Computed values

## Ru (space group P63/mmc), C-C pair (interstitial C), 96-site supercell, 2.45 Å apart, sharing 3 host neighbours, each C beside 6 Ru
r²SCAN results
remark: not checked against measurements; may not be converged with the cell's size
binding energy (positive for attraction): -0.489 eV

## single Hf atom on freestanding 1T-PtSe2 monolayer with two Se vacancies at nearest sites on opposite faces
rev-vdW-DF2 on r²SCAN+rVV10 geometries results
remark: the same calculation in r2SCAN+rVV10 missed its lab check; a lower state that displaces an atom of the sheet isn't counted
binding energy at the global-minimum site with respect to the free atom, positive if bound: 8.12 eV

## one molybdenum atom on an unsupported, defect-free monolayer of 1H-MoS2
HSE06+rVV10 on r²SCAN+rVV10 geometries results
remark: the same calculation in r2SCAN+rVV10 missed its lab check; a lower state that displaces an atom of the sheet isn't counted
binding energy at the global-minimum site with respect to the free atom, positive if bound: 1.67 eV

## cubic Cu (space group Fm-3m), Mo_Cu-H_i pair, cell with 108 lattice sites, defect–defect distance 4.04 Å, 1 bridging host atom, H 6-fold coordinated to Cu
PBEsol on rescaled r²SCAN geometries results
remark: not checked against measurements
binding energy (positive for attraction): 0.044 eV